Calculated properties

Task: estimate the optB88-vdW//rev-vdW-DF2 result for the reaction Al(C2H5)(acac)* → Al(acac)* + C2H5* on Al-terminated θ-CuAl2(001) (acac: acetylacetonate) (remark: the same calculation in rev-vdW-DF2 missed its lab check).
Answer: energy barrier for the surface reaction from the adsorbed initial state 1.19 eV

Task: estimate the rev-vdW-DF2 result for splitting of chemisorbed HCHO into adsorbed HCO and a hydrogen adatom on Al-terminated Al<sub>3</sub>Ta(110) (remark: this method missed its lab check).
Answer: energy barrier for the surface reaction from the adsorbed initial state 1.01 eV and transition-state energy referenced to the vapor-phase reactant -0.61 eV

Q: What does rev-vdW-DF2 give for the reaction Ru(EtCp)2* → Ru(cyclo[C(CH2CH3)CCHCHCH])(EtCp)* + H* on Ru(10-15) (remark: this method missed its lab check; the barrier may be too low, as DFT didn't follow the whole path)?
A: The energy barrier for the surface reaction from the adsorbed initial state is 0.56 eV and the transition-state energy referenced to the vapor-phase reactant is -2.51 eV.

Task: estimate the RPBE//rev-vdW-DF2 result for the surface reaction cyclo[C(CCH)CCHCHCH](ads) → cyclo[C(CC)CCHCHCH](ads) + H(ads) on IrAl(110) with mixed Al/Ir termination.
Answer: energy barrier for the surface reaction from the adsorbed initial state 1.53 eV

Q: What does RPBE//rev-vdW-DF2 give for the reaction cyclo[CH(SiCl)CHCHCHCH]* → (Cp)* + SiCl* on Co/Si-terminated CoSi(100)?
A: The energy barrier for the surface reaction from the adsorbed initial state is 0.65 eV.

Q: What does optB88-vdW//rev-vdW-DF2 give for SiHF<sub>3</sub>(ads) → SiF<sub>3</sub>(ads) + H(ads) on Ti<sub>5</sub>Si<sub>3</sub>(0001) with mixed Si/Ti termination (remark: the same calculation in rev-vdW-DF2 missed its lab check; the program warned about an electronic state; the barrier may be too low, as DFT didn't follow the whole path; it probably has a faster way to split)?
A: The energy barrier for the surface reaction from the adsorbed initial state is 0.32 eV and the transition-state energy referenced to the vapor-phase reactant is -1.54 eV.

Task: estimate the rev-vdW-DF2 result for the reaction (Cp)* → CHCHCHCHCH* on N/Ti-terminated TiN(100) (remark: this method missed its lab check).
Answer: energy barrier for the surface reaction from the adsorbed initial state 2.43 eV

Q: What does rev-vdW-DF2 give for splitting of chemisorbed SiHCl<sub>2</sub> into adsorbed SiCl<sub>2</sub> and a hydrogen adatom on Si-terminated NbSi<sub>2</sub>(10-12) (remark: this method missed its lab check)?
A: The energy barrier for the surface reaction from the adsorbed initial state is 0.28 eV.

Task: estimate the RPBE//rev-vdW-DF2 result for CH<sub>3</sub>CCH(ads) → CH<sub>2</sub>CCH(ads) + H(ads) on Al<sub>3</sub>Sc(111) with mixed Al/Sc termination.
Answer: energy barrier for the surface reaction from the adsorbed initial state 1.21 eV and transition-state energy referenced to the vapor-phase reactant -0.22 eV

Q: What does RPBE//rev-vdW-DF2 give for the H-transfer step from adsorbed CH<sub>3</sub>CHOH to the Cu(111) surface, CH<sub>3</sub>CHOH* → CH<sub>3</sub>CHO* + H*?
A: The energy barrier for the surface reaction from the adsorbed initial state is 0.36 eV.

Task: estimate the rev-vdW-DF2 result for CH<sub>2</sub>C* → CH<sub>2</sub>* + C* on Mo(111) (remark: this method missed its lab check).
Answer: energy barrier for the surface reaction from the adsorbed initial state 0.86 eV

Task: estimate the r2SCAN+rVV10//rev-vdW-DF2 result for B–N bond breaking in BN* to yield B* and N* on Si-terminated PtSi(011) (crystal axes b < a < c) (remark: the same calculation in rev-vdW-DF2 missed its lab check; the surface itself rearranges; the barrier may be far too high, as the path may not begin at the reactant's lowest pose).
Answer: energy barrier for the surface reaction from the adsorbed initial state 2.75 eV

Task: estimate the RPBE//rev-vdW-DF2 result for the reaction cyclo[CH2CH2CH2CHCH]* → cyclo[CH2CH2CHCHCH]* + H* on Al-terminated Al3Ti(110) (remark: the reactant is unbound in this method, so this means little).
Answer: energy barrier for the surface reaction from the adsorbed initial state 1.33 eV

Task: estimate the r2SCAN+rVV10//rev-vdW-DF2 result for CH<sub>3</sub>CH(CH<sub>3</sub>)NCHCHNC(CH<sub>3</sub>)CH<sub>3</sub>(ads) → CH<sub>3</sub>CH(CH<sub>3</sub>)NCHCHNC(CH<sub>2</sub>)CH<sub>3</sub>(ads) + H(ads) on NiAl(110) with mixed Al/Ni termination (remark: the same calculation in rev-vdW-DF2 missed its lab check).
Answer: energy barrier for the surface reaction from the adsorbed initial state 0.91 eV

Task: estimate the r2SCAN+rVV10//rev-vdW-DF2 result for the reaction cyclo[CH(SiH2)CHCHCHCH]* → (Cp)* + SiH2* on Si-terminated IrSi(011) (axes b < a < c) (remark: the same calculation in rev-vdW-DF2 missed its lab check; the saddle is mainly another motion than the bond's breaking).
Answer: energy barrier for the surface reaction from the adsorbed initial state 0.63 eV

Task: estimate the r2SCAN+rVV10//rev-vdW-DF2 result for metal–ligand bond scission in the adsorbed Rh(acac)3 precursor giving surface-bound Rh(acac)2 and acac species on Rh(211) (acac: acetylacetonate) (remark: the same calculation in rev-vdW-DF2 missed its lab check; DFT didn't follow the whole path; the slab's lower magnetic state isn't used).
Answer: energy barrier for the surface reaction from the adsorbed initial state 0.88 eV and transition-state energy referenced to the vapor-phase reactant -2.61 eV

Task: estimate the optB88-vdW//rev-vdW-DF2 result for the reaction Ni(cyclo[C(CHCH3)CHCHCHCH])* → Ni* + cyclo[C(CHCH3)CHCHCHCH]* on Ni/Si-terminated NiSi(111) (remark: the same calculation in rev-vdW-DF2 missed its lab check; the saddle has no imaginary mode on a rigid slab; the surface itself rearranges; the saddle is mainly another motion than the bond's breaking).
Answer: energy barrier for the surface reaction from the adsorbed initial state 0.99 eV

Task: estimate the rev-vdW-DF2 result for the reaction Ta(N(CH3)2)2(NH3)* → Ta(HN(CH3)2)(N(CH3)2)(NH2)* on N-terminated ε-TaN(10-11) (remark: this method missed its lab check).
Answer: energy barrier for the surface reaction from the adsorbed initial state 1.24 eV

Task: estimate the RPBE//rev-vdW-DF2 result for the reaction Co(CH3CH(CH2)CH3)Cl* → Co(CH3C(CH2)CH3)Cl* + H* on Al/Co-terminated CoAl(110) (remark: the program warned about an electronic state; the barrier may be too low, as DFT didn't follow the whole path; the saddle is mainly another motion than the bond's breaking).
Answer: energy barrier for the surface reaction from the adsorbed initial state 0.21 eV

Q: What does optB88-vdW//rev-vdW-DF2 give for the reaction Mo(PF3)5* → Mo(PF3)4* + PF3* on Si-terminated hexagonal MoSi2(10-11) (remark: the same calculation in rev-vdW-DF2 missed its lab check)?
A: The energy barrier for the surface reaction from the adsorbed initial state is 0.74 eV.

Task: estimate the rev-vdW-DF2 result for SiH<sub>2</sub>I<sub>2</sub>* → SiHI<sub>2</sub>* + H* on the Si-terminated tetragonal WSi<sub>2</sub>(112) surface (remark: this method missed its lab check).
Answer: energy barrier for the surface reaction from the adsorbed initial state 0.18 eV and transition-state energy referenced to the vapor-phase reactant -0.45 eV

Task: estimate the RPBE//rev-vdW-DF2 result for the dissociation of adsorbed Ir(CH<sub>3</sub>C(O)CC(CH<sub>3</sub>)O)(acac) into Ir(acac)* and CH<sub>3</sub>C(O)CC(CH<sub>3</sub>)O* on Ir(111) (acac: acetylacetonate).
Answer: energy barrier for the surface reaction from the adsorbed initial state 0.70 eV

Q: What does rev-vdW-DF2 give for SiH<sub>2</sub>CH<sub>3</sub>* ⟶ SiHCH<sub>3</sub>* + H* at the Si-terminated (011) facet of RhSi (MnP structure type, lattice constants b < a < c) (remark: this method missed its lab check)?
A: The energy barrier for the surface reaction from the adsorbed initial state is 0.18 eV.

Task: estimate the r2SCAN+rVV10//rev-vdW-DF2 result for the elementary step *CH<sub>2</sub>CHC → *CHCHC + *H on the Si/Ti-terminated (131) facet of TiSi<sub>2</sub> (C54 structure, a < b < c) (remark: the same calculation in rev-vdW-DF2 missed its lab check; the barrier may be too low, as DFT didn't follow the whole path).
Answer: energy barrier for the surface reaction from the adsorbed initial state 1.04 eV

Task: estimate the r2SCAN+rVV10//rev-vdW-DF2 result for the PF(a) → F(a) + P(a) dissociation step on the Si-terminated CoSi<sub>2</sub>(111) facet (remark: the same calculation in rev-vdW-DF2 missed its lab check).
Answer: energy barrier for the surface reaction from the adsorbed initial state 0.44 eV

Task: estimate the rev-vdW-DF2 result for the reaction CH2NH* → CH2* + NH* on W(110) (remark: this method missed its lab check).
Answer: energy barrier for the surface reaction from the adsorbed initial state 0.68 eV and transition-state energy referenced to the vapor-phase reactant -2.14 eV

Task: estimate the r2SCAN+rVV10//rev-vdW-DF2 result for splitting of chemisorbed CH<sub>2</sub>CHCHC into adsorbed CHCHCHC and a hydrogen adatom on Si-terminated Mo<sub>3</sub>Si(110) (remark: the same calculation in rev-vdW-DF2 missed its lab check).
Answer: energy barrier for the surface reaction from the adsorbed initial state 0.83 eV

Task: estimate the optB88-vdW//rev-vdW-DF2 result for MoO(OH)Cl(ad) → Mo(OH)Cl(ad) + O(ad) on β-Mo<sub>2</sub>N(001) (Mo/N-terminated) (remark: the same calculation in rev-vdW-DF2 missed its lab check).
Answer: energy barrier for the surface reaction from the adsorbed initial state 1.15 eV

Q: What does r2SCAN+rVV10//rev-vdW-DF2 give for the bond scission of adsorbed CH<sub>2</sub>CHCH<sub>2</sub> that gives CH<sub>2</sub>CH* and CH<sub>2</sub>* on the Si-terminated (111) surface of NiSi<sub>2</sub> (remark: the same calculation in rev-vdW-DF2 missed its lab check)?
A: The energy barrier for the surface reaction from the adsorbed initial state is 1.83 eV.

Q: What does RPBE//rev-vdW-DF2 give for the reaction Al(CH3CH(CH3)O)(N(CH3)2)* → Al(N(CH3)2)* + CH3CH(CH3)O* on Al-terminated γ-TiAl(110)?
A: The energy barrier for the surface reaction from the adsorbed initial state is 0.86 eV.

Q: What does r2SCAN+rVV10//rev-vdW-DF2 give for the reaction SiBrI* → SiI* + Br* on Si-terminated TaSi2(10-12) (remark: the same calculation in rev-vdW-DF2 missed its lab check)?
A: The energy barrier for the surface reaction from the adsorbed initial state is 0.22 eV.

Q: What does rev-vdW-DF2 give for the reaction C2* → 2 C* on Al-terminated RuAl(100) (remark: this method missed its lab check)?
A: The energy barrier for the surface reaction from the adsorbed initial state is 2.33 eV.